Simulation summary

rev-vdW-DF2 on r2SCAN+rVV10 geometries run on a-SiOC (9 at.% C, H-free, Si42C10O64 supercell), one CO2 molecule (remark: not checked against measurements; the glass is a bond-switching model; for the intact gas, which may also react with the glass) finished: insertion energy at the most favorable site (from the gas phase, negative when bound, median across 5 cells) = -0.46 eV
r2SCAN+rVV10 on rescaled r2SCAN geometries run on Ta2N (ditantalum nitride) in P-31m, no. 162, H_i defect, a further low-energy site, H surrounded by 6 Ta and 2 N, offset 2.14 Å from the closest undisplaced Ta position (remark: not checked against measurements) finished: energy relative to the most stable r2SCAN site (H with 6 Ta and 2 N neighbors) excluding zero-point energy = 0.05 eV
LDA run on neodymium-doped HfO2 in the polar Pca2_1 phase, Nd on 6.25% of cation sites with compensating V_O on 1.56% of O sites, (001) growth plane, +2% biaxial strain, disorder represented by a single quasi-random Hf30Nd2O63 supercell (remark: not checked against measurements) finished: direction-averaged clamped-strain static permittivity = 23.7, static dielectric constant perpendicular to the film plane at constant strain = 23.8, one third of the trace of the optical dielectric tensor = 5.11, static dielectric constant along the long a axis at fixed strain = 20.8, static relative permittivity εr along the b axis at constant strain = 26.5, εcc(0) at fixed strain, c being the polar axis = 23.8
HSE06 ΔSCF on r2SCAN+rVV10 geometries run on α-cristobalite SiO2(101) with 4.9 single silanols per nm², Si atom (in Cl3H2HfO3Si; bonded to O and 3 Cl) of the adsorbed product of the step Hf-O-H* + SiCl4 → Hf-O-SiCl3* + HCl (earlier: HfCl4 binds at O-H and loses Cl as HCl, then H2O replaces the grafted group's Cl with OH, releasing HCl (three times)), coverage 0.61 per nm² (remark: its lab check passed, but had no case like this; the product may have lower forms) finished: Si 2p3/2 BE (vs. E_vac of the adsorbate-free surface, one-point calibration to experiment) = 108.99 eV, EB(Si 2p3/2) − EB(substrate Si 2p3/2) = 0.30 eV
CCSD(T)//PBE0-D3(BJ) run on the gas-phase reaction InMe2(dmp) + H2O → InMe(OH)(dmp) + CH4, dmp: 3-dimethylaminopropyl (remark: not checked against measurements; the barrier from the reactants' complex may be much higher) finished: one-step enthalpic barrier at 298 K, measured from the isolated reactants = 71.1 kJ mol⁻¹
r2SCAN run on low-density a-InGaZnO4 (ρ = 4.75 g/cm³), interstitial H (charge 0; as H on metal; nearest metals Zn at 1.6 Å, In at 2.1 Å, Zn at 3.2 Å, In at 3.5 Å and Ga at 3.6 Å) (remark: not checked against measurements; a learned potential made the glass; the structure isn't a minimum in HSE06; this form is never the stable one in HSE06) finished: standard deviation of the full EPR spectrum due to In, Ga and H hyperfine splittings = 27.5 mT, square root of the second central moment of the full EPR spectrum due to In, Ga and H hyperfine interactions without the nucleus contributing most = 11.3 mT, spin participation number divided by the number of atoms in the cell (N ≈ 170) = 0.046
r2SCAN+rVV10 on rescaled r2SCAN geometries run on CoAl (cobalt aluminide) in Pm-3m, no. 221, neutral V_Co defect, referenced to elemental Co (remark: not checked against measurements; run without spin, though r2SCAN would give the crystal moments) finished: formation energy E_f = 1.1 eV
LDA run on wurtzite AlN with La on 4.17% of the cation sites, stress-free, one quasi-random Al46La2N48 cell (remark: the same calculation in r2SCAN+rVV10 missed its lab check) finished: high-frequency dielectric constant perpendicular to the c axis = 4.74, electronic dielectric constant along [0001] = 4.93
PBEsol ΔSCF on r2SCAN+rVV10 geometries run on bare monoclinic ZrO2(-111), surface O atom (bonded to 3 Zr, and to Hf of the adsorbate; 0.4 Å below the adsorbate-free surface's top heavy atom) beside intact adsorbed Hf(NMe2)4, coverage 0.75 per nm² (remark: its lab check passed, but had no case like this) finished: O 1s BE (vs. E_vac of the adsorbate-free surface, one-point calibration to experiment) = 535.17 eV, EB(O 1s) − EB(substrate O 1s) = -0.17 eV
PBEsol ΔSCF on r2SCAN geometries run on beta-silicon nitride, P_Si defect, charge +1, atom: N with 1 P at 1.65 Å and 2 Si at 1.78 Å, 1.7 Å from the defect (remark: such values missed their lab check) finished: N 1s binding energy shift with respect to the corresponding site in the pristine bulk = 1.37 eV, ΔEB(N 1s) relative to the perfect-crystal N site average = 1.08 eV
RPBE//r2SCAN+rVV10 run on clean TiN(100) surface, inhibitor layer of butanal (bound by butanal → C4H7O* + ½ H2), in-plane cell area 1.78 nm² (remark: r2SCAN+rVV10 missed its lab check on layers' densities and losses; its electronic state is in doubt) finished: incremental reaction energy per molecule from 5.6 to 6.2 molecules per nm² = 0.86 eV
r2SCAN run on F_i in a-In-Ga-Zn-O (In:Ga:Zn = 1:1:2), charge -1, as a fluoride ion, with F bonded to Zn at 2.05 Å, Zn at 2.36 Å, In at 2.53 Å (remark: a learned potential made the glass) finished: highest defect-mode frequency in the harmonic, fixed-host approximation = 299 1/cm, q_Bader of that F = -0.82 e
r2SCAN + T-matrix and Boltzmann transport run on 4H-silicon carbide, Nb_Si defect, 4H structure, k site of the Si sublattice, defect charge +1, 1e20 defects per cm³, phonon-carrier scattering excluded, isotropic average (remark: this method missed its lab check on dopants that give free carriers; the defect's scattering is probably a little low) finished: drop in κ_lat at room temperature = 60 %, defect contribution to the thermal resistivity at room temperature = 3.5 m K/kW
r2SCAN + transition-state theory run on oxygen vacancy in amorphous In–Ga–Zn–O (In:Ga:Zn = 10:1:1), number of atoms: 177, sample index: 7 (remark: a learned potential made the glass; not checked against measurements; the highest saddle's energy is only estimated; corrected for the glass's own relaxation) finished: log₁₀(D / cm² s⁻¹) at 300 °C for EF = E_CBM, including trapping at q = 0 = -12.4, log₁₀(D / cm² s⁻¹) at 400 °C for EF = E_CBM, including trapping at q = 0 = -10.9
ωB97M-V/SMD//B3LYP-D4 run on wet-etch step in which aqueous H3O⁺ hydrolyzes the Si-C bond of a Si(OH)3-CH2SiH3 cluster representing SiC or SiCO, 3 additional explicit waters, etchant concentration 1 mol/L, direct mechanism with no adduct formation, alternative to the lowest-energy path located (remark: this method missed its lab check; probably too high, as the hydronium must stay beside the bond) finished: effective activation Gibbs energy at 25 °C (maximum rise above the lowest preceding minimum, reactants included) = 164.3 kJ mol⁻¹
ωB97M-V/C-PCM//B3LYP-D4 with no outer waters run on ligand-exchange equilibrium [MoO3(OH)]⁻ + H4SiO4 ⇌ [MoO3(H3SiO4)]⁻ + H2O in water, ligand, in any protonation state: silicate (remark: not checked against measurements, and ωB97M-V/SMD's mean absolute error on binding constants is 8.1 log units) finished: log10(Keq) at T = 25 °C = 1.3